Simulation summary

Si(100)-(2×1), with one H on each dimer atom, reaction Si-H* + BEt3 → Si-BEt2* + C2H6 (ligand exchange on a hydrogen-ended surface), 1.18 nm² cell
functional: rev-vdW-DF2//r2SCAN+rVV10
remark: not checked against measurements
activation barrier (from the adsorbed state): 0.85 eV
transition-state energy (relative to the separated reactants): 0.34 eV
reverse barrier (from the adsorbed products): 0.87 eV
overall barrier (largest rise from any state to a later one, desorption included): 0.85 eV

α-cristobalite SiO2(101) with 4.9 single silanols per nm², etch step (*O)2SiF2 + HCl(g) + H2O(g) → (*O)SiClF2 + *OH + H2O(g) (HCl breaking the Si-O back bond, with H2O as the proton's relay; once the site has reacted with 1 HF), 1.63 nm² cell
functional: HSE06-D3(BJ)//r2SCAN+rVV10
remark: r2SCAN+rVV10 missed its lab check on barriers; a higher saddle may lie on the way; the saddle covers only a later part of the step; the saddle covers only part of the step
activation barrier (from the adsorbed state): 1.06 eV